{"compound": "C10H22Cl2CuN2", "space_group": "C2", "method": "r2SCAN+rVV10", "conduction-band effective mass [m₀]": 33.00}
{"compound": "barium mercury protactinium bromide (BaHgPaBr6)", "space_group": "P-31c", "method": "r2SCAN+rVV10", "conduction-band effective mass [m₀]": 36.00}
{"compound": "C13H19N3S2", "space_group": "P-1", "method": "r2SCAN+rVV10", "conduction-band effective mass [m₀]": 5.90}
{"compound": "yttrium silver sulfide (YAgS2)", "space_group": "P2/m", "method": "r²SCAN", "conduction-band effective mass [m₀]": 0.84}
{"compound": "FeSbO2F2", "space_group": "C2/c", "method": "r2SCAN+U", "conduction-band effective mass [m₀]": 6.70}
{"compound": "cesium strontium copper hydride (Cs2SrCu2H6)", "space_group": "R-3m", "method": "r²SCAN", "conduction-band effective mass [m₀]": 1.60}
{"compound": "HoO(NO3)", "space_group": "Pcca", "method": "r2SCAN+rVV10", "conduction-band effective mass [m₀]": 12.00}
{"compound": "rubidium lithium hydride (RbLi2H3)", "space_group": "I4/mmm", "method": "r²SCAN", "conduction-band effective mass [m₀]": 0.52}
{"compound": "Pr2ZrS5", "space_group": "Pnma", "method": "r²SCAN", "conduction-band effective mass [m₀]": 0.66}
{"compound": "Sn6SiO8", "space_group": "F-43m", "method": "r²SCAN", "conduction-band effective mass [m₀]": 0.50}
{"compound": "Tl2CuMnBr5", "space_group": "Cmc21", "method": "r2SCAN+U+rVV10", "conduction-band effective mass [m₀]": 0.61}
{"compound": "Mg2TiTa2O8", "space_group": "C2/c", "method": "r2SCAN+U", "conduction-band effective mass [m₀]": 4.10}